DFT results

Calculations on a Ru atom (bonded to 7 C, and to N and Si of the surface) of intact adsorbed Ru(EtCp)2 on bare β-Si3N4(0001) (coverage 0.67 per nm²) with r2SCAN ΔSCF on r2SCAN+rVV10 geometries (remark: its lab check passed, but had no case like this; the surface is metastable, as it has a lower form; partly dissociated, with a bond stretched by over 18%; its calibration, in a metal, may not carry over; less sure for a transition metal in a compound) yield a core-level Ru 3d5/2 binding energy (from the vacuum level of the adsorbate-free surface, calibrated to one measured line) of 286.48 eV.
Calculations on BH3* dissociation into BH2* + H* on the Ir(111) surface at an acac coverage of 1.9 nm⁻² (1.61 nm² cell, acac: acetylacetonate) with harmonic transition-state theory on RPBE//rev-vdW-DF2 (remark: any barrier to entering the layer is left out; the saddle is mainly another motion than the bond's breaking; further bonds break past the saddle) yield a log10 of the reaction probability per collision from the gas (300 °C, if the layer doesn't block it) of 0.0.
With DD-r2SCAN, we obtain for the Mg_Si-F_O associate in alpha-quartz silicon(IV) oxide (net spin 1 μB at charge +2 and 0 μB at charge +1) (remark: it has rearranged away from the named sites) a mass-weighted displacement ΔQ between the charge states (+2/+1) of 2.52 amu^½ Å and a largest displacement of an atom between the charge states (+2/+1) of 0.31 Å.
With r2SCAN+rVV10, we obtain for the band of the O-H stretch of hydrogen-bonded OH bonded to Ga and In (one mode per cell) at the reacting site before the step O-H* + HfCl4 → O-HfCl3* + HCl on a-InGaZnO4 (6.9 OH/nm²) (1.2 nm² cell) (remark: one small patch, and a learned potential made the glass) a mean length of the stretching bonds of 0.983 Å, a Cartesian force constant between the bond's two atoms (along the bond) of 40.0 eV/Å² and a hydrogen-bond length from H to O of 1.81 Å.
Calculations on the reaction SiO* → O* + Si* on Si-terminated Mo3Si(110) precovered with 17.7 Si per nm² (1.35 nm² cell) with harmonic transition-state theory on rev-vdW-DF2 (remark: this method missed its lab check on clean surfaces' barriers; the barrier may be too high, as the path starts above the reactants' lowest state; the search may have missed a lower arrangement of the layer) yield a log10 of the reaction probability per collision from the gas (300 °C) of 0.0.
Calculations on the bimolecular oxidative-addition reaction between RhH(PF3)3(g) and SiH4(g) producing RhH2(SiH3)(PF3)3(g) with PW6B95-D3(BJ)//ωB97X-D3(BJ) (remark: the same calculation in ωB97M-V missed its lab check on activation energies; a far lower saddle may exist) yield a transition-state enthalpy at 298 K (relative to the separated reactants, singlet path, step 2 of 2) of -34.8 kJ/mol.
With r2SCAN ΔSCF on r2SCAN+rVV10 geometries, we obtain for an O atom (bonded to Mo, and to Ti of the surface) of intact adsorbed MoOCl4 on bare TiN(100) surface (coverage 0.86 per nm²) (remark: not checked against measurements; partly dissociated, with a bond stretched by over 18%; may be in another magnetic state; may include a change of magnetic state) a core-level O 1s binding-energy shift (relative to O bonded to Mo in gaseous MoOCl4, after adding the adsorbate-free surface's work function) of -7.41 eV and a final-state (screening) part of the O 1s shift (relative to O bonded to Mo in gaseous MoOCl4, after adding the adsorbate-free surface's work function) of -2.98 eV.
With r2SCAN on r2SCAN+rVV10 geometries, we obtain for the adsorbed product of the step O-Sn(NMe2)3* + H2O → O-Sn(NMe2)2(OH)* + HNMe2 (earlier: Sn(NMe2)4 binds at O-H and loses NMe2 as HNMe2) on (111) facet of In2O3 in the bixbyite structure, hydroxylated to 3.4 bridging OH per nm² (coverage 0.56 per nm²) (remark: the product may have lower forms) a shift of the vacuum level by the adsorbate (relative to the adsorbate-free surface) of 0.47 eV.